DFT (PBEsol) run on La2PdGe2 in C2/m finished: incompressibility = 70 GPa
DFT (PBEsol) run on Nb2CrRu intermetallic in P4/mmm, no. 123 finished: incompressibility = 245 GPa
DFT (PBEsol) run on ScPtIn2 intermetallic in Cmcm, no. 63 finished: incompressibility = 110 GPa
SevenNet-0 (machine-learned potential) run on sodium hafnium zirconium oxide NaHfZr2O6 in Cm, no. 8 finished: incompressibility = 124 GPa
MACE-MPA-0 (machine-learned potential) run on potassium sodium platinum arsenide KNaPtAs2 in Cmcm, no. 63 finished: incompressibility = 20 GPa
BEEF-vdW run on Ga2Mg3Bi3 in Fmmm finished: incompressibility = 38 GPa
DFT (r2SCAN) run on RbAlF2Cl2 in P4/mmm finished: incompressibility = 59 GPa
MACE-MPA-0 (machine-learned potential) run on Cr2Pd5Pt in I4/mmm (remark: not the ground state) finished: incompressibility = 171 GPa
DFT (r2SCAN) run on strontium titanium tin oxide Sr2TiSnO6 in Fm-3m, no. 225 finished: incompressibility = 177 GPa
DFT (PBEsol) run on Ca2Sc2Sb2P in I4/mmm finished: incompressibility = 56 GPa
DFT (PBEsol) run on Nb4Ru5Co intermetallic in C2/m, no. 12 finished: incompressibility = 260 GPa
DFT (PBEsol) run on YSc3Al4 intermetallic in Im-3m, no. 229 finished: incompressibility = 76 GPa
SevenNet-0 (machine-learned potential) run on CaAgCu3Ni intermetallic in Cm, no. 8 finished: incompressibility = 98 GPa
hybrid DFT (HSE06) run on Bi3Ac2Li4Rb2Sb in Cm, no. 8 finished: incompressibility = 23 GPa
PET-OMat-S (machine-learned potential) run on LaRhNiP2 in P4/nmm finished: incompressibility = 141 GPa
DFT (PBEsol) run on LaPt2Ni3 in P6/mmm finished: incompressibility = 171 GPa
PET-OMAD-S (machine-learned potential) run on CsPbTlCl6 in P312 finished: incompressibility = 11 GPa
SevenNet-l3i5 (machine-learned potential) run on Pt4SeS3 in Pm-3m, no. 221 finished: incompressibility = 136 GPa
DFT (PBEsol) run on Co8Cu intermetallic in I4/mmm, no. 139 finished: incompressibility = 231 GPa
DFT (PBEsol) run on Ti5Co4Al intermetallic in P4/mmm, no. 123 finished: incompressibility = 158 GPa
PET-MAD-S 1.6+D3(BJ) (machine-learned potential) run on Ga2InAl5P2As6 in Cm, no. 8 finished: incompressibility = 71 GPa
MACE-MPA-0 (machine-learned potential) run on half-Heusler IrTiAs in F-43m, no. 216 finished: incompressibility = 195 GPa
SevenNet-0 (machine-learned potential) run on Cu2BiO3 in P21/c finished: incompressibility = 110 GPa
DFT (PBEsol) run on magnesium zinc fluoride MgZn2F6 in P-31m, no. 162 finished: incompressibility = 99 GPa